Computed values

PBE0-D3(BJ) on r2SCAN+rVV10 geometries gives the reaction B-C + H2 → B-H + H-C of one molecule with one B-C bond in SiBCN glass (H atomic fraction 8%, model stoichiometry Si28B24N54C8H10) (at one 1.42 Å bond picked for a low product, with the attacked B bonded to 1 N and 1 C, and the leaving C to 1 B and 2 Si at angles of 117° and 125° to the bond) (remark: the glass is a bond-switching model; this glass's gap and easiest reactions may be those of defects) a calculated E_g(Γ) before the molecule arrives of 4.09 eV and a calculated E_g(Γ) of the cell in the reactant complex of 4.09 eV. PBE0-D3(BJ) on r2SCAN+rVV10 geometries gives the reaction Si-Si + HF → Si-F + H-Si of one molecule with one Si-Si bond in amorphous hydrogenated silicon carbide (a-SiC:H) containing 42 at.% hydrogen (Si40C44H60 model) (at one representative 2.48 Å bond, attacked Si coordinated to 3 C and 1 Si, leaving Si coordinated to 3 C and 1 Si at 99°, 107° and 110° to that bond) (remark: the glass is a bond-switching model) a calculated E_g(Γ) before the molecule arrives of 4.32 eV, a calculated E_g(Γ) of the cell in the reactant complex of 4.32 eV and a calculated E_g (supercell, Γ, product state) of 4.45 eV.